Computed values

Compound; Case; Functional; Remark; ⁶⁷Zn quadrupole coupling constant (C_Q) [MHz]
amorphous InGaZnO4 of low density (5.24 g/cm³); "Zn atom (bonded to 3 O; to 4 O without the defect; 2.56 Å from the defect) at an O vacancy (charge 0; the missing O was bonded to 2 Ga and 1 Zn; nearest metals Ga at 1.6 Å, Ga at 1.7 Å, Zn at 2.6 Å, Ga at 3.3 Å and Zn at 3.5 Å)"; HSE06 on r2SCAN geometries; "such values missed their lab check; a learned potential made the glass"; 45.7